Task: estimate the DFT-r2SCAN result for CuLaY (Cmcm).
Answer: ρ 5.798 g/cm³, mean nearest-neighbor separation 2.909 Å, lattice parameter along the a axis 3.946 Å, b 18.73 Å, c 4.517 Å and first-shell ⟨d⟩ at the Y site 3.085 Å